At the r2SCAN+U and HSE06 level, MnS₃O₉ [Cc] shows a largest longitudinal e of 0.33 C/m² and a largest clamped film e31f of 0.65 C/m².
At the r2SCAN meta-GGA level, ordered AgGaSe₁.₅S₀.₅ [C2] shows a largest longitudinal e of 0.27 C/m², a largest thickness coupling k2 of 0.9 %, a largest shear thickness coupling k2 of 3.2 % and a largest clamped film e31f of 0.46 C/m².
At the r2SCAN meta-GGA level, BaZn₃ScGaO₇ [P6₃mc] shows a largest longitudinal e of 0.97 C/m², a largest longitudinal d of 9.3 pC/N, a largest shear d of 23.0 pC/N, a size of hydrostatic d of 1.4 pC/N, a largest longitudinal g of 32.8 mV m/N and a largest shear thickness coupling k2 of 9.2 %.
According to r2SCAN+rVV10 and r2SCAN, o-SiP has a largest longitudinal e of 0.03 C/m², a largest longitudinal d of 1.3 pC/N, a largest shear d of 1.4 pC/N, a size of hydrostatic d of 1.1 pC/N, a largest longitudinal g of 21.2 mV m/N and a largest thickness coupling k2 of 0.1 %.
According to r2SCAN+U and HSE06, huntite-type NdFe₃(BO₃)₄ has a largest longitudinal e of 1.03 C/m², a largest longitudinal d of 11.6 pC/N, a largest shear d of 26.7 pC/N, a size of hydrostatic d of 0.0 pC/N, a largest longitudinal g of 77.5 mV m/N and a largest thickness coupling k2 of 2.6 %.
At the r2SCAN+U and HSE06 level, CrNbO₄ [I4₁md] shows a largest longitudinal e of 1.18 C/m², a largest longitudinal d of 5.0 pC/N, a largest shear d of 12.8 pC/N, a size of hydrostatic d of 0.1 pC/N, a largest longitudinal g of 13.2 mV m/N and a largest thickness coupling k2 of 1.0 %.
At the r2SCAN meta-GGA level, Cu2MgSiSe3S [Cm] shows a largest longitudinal e of 0.23 C/m², a largest longitudinal d of 2.9 pC/N, a largest shear d of 5.4 pC/N, a size of hydrostatic d of 0.9 pC/N, a largest longitudinal g of 36.0 mV m/N and a largest thickness coupling k2 of 0.6 %.
According to r2SCAN+rVV10 and r2SCAN, Ga4SnSb2Te [I-42m] has a largest longitudinal e of 0.34 C/m², a largest longitudinal d of 4.4 pC/N, a largest shear d of 7.7 pC/N, a size of hydrostatic d of 0.0 pC/N, a largest longitudinal g of 28.0 mV m/N and a largest thickness coupling k2 of 0.7 %.
At the r2SCAN+rVV10 and r2SCAN level, GaS [R3m] shows a largest longitudinal e of 0.16 C/m², a largest longitudinal d of 1.9 pC/N, a largest shear d of 3.6 pC/N, a size of hydrostatic d of 0.5 pC/N, a largest longitudinal g of 23.7 mV m/N and a largest thickness coupling k2 of 0.2 %.
According to r2SCAN and HSE06, Y₆FeSi₂S₁₄ [P3] has a largest longitudinal e of 1.98 C/m², a largest longitudinal d of 60.4 pC/N, a largest shear d of 66.4 pC/N, a size of hydrostatic d of 12.1 pC/N, a largest longitudinal g of 190 mV m/N and a largest thickness coupling k2 of 22.1 %.
According to r2SCAN meta-GGA, La₂Mo₂O₉ [P1] has a largest longitudinal e of 1.25 C/m², a largest longitudinal d of 11.5 pC/N, a largest shear d of 19.5 pC/N, a size of hydrostatic d of 7.3 pC/N, a largest longitudinal g of 53.5 mV m/N and a largest thickness coupling k2 of 4.1 %.
At the r2SCAN meta-GGA level, Zn₃Al₂Se₆ [R3] shows a largest longitudinal e of 0.11 C/m², a largest longitudinal d of 2.0 pC/N, a largest shear d of 3.4 pC/N, a size of hydrostatic d of 1.4 pC/N, a largest longitudinal g of 25.8 mV m/N and a largest thickness coupling k2 of 0.2 %.